Computed values

amorphous InGaZnO4, O vacancy (charge +1; the missing O was bonded to 1 In and 3 Zn; nearest metals Zn at 1.9 Å, Zn at 2.0 Å, In at 2.2 Å, Zn at 2.4 Å and Ga at 3.4 Å) by r²SCAN (remark: not checked against measurements; a learned potential made the glass; it may ionize in a larger cell; this form is never the stable one in HSE06) => second-moment width √M_2 of the full In, Ga and H ESR hyperfine envelope 476.1 mT, rms width of the whole ESR spectrum from In, Ga and H hyperfine coupling with the dominant nucleus omitted 35.2 mT, effective fraction of the ~170-atom cell over which the spin is delocalised (participation ratio) 0.052